Simulation summary

Q: What does GGA-PBEsol give for orthorhombic ScNb₂GeC (Cmcm)?
A: The ρ is 6.96 g cm⁻³, the ΔE vs. competing phases is 58 meV atom⁻¹ and the D(E_F) is 0.46 per eV per atom.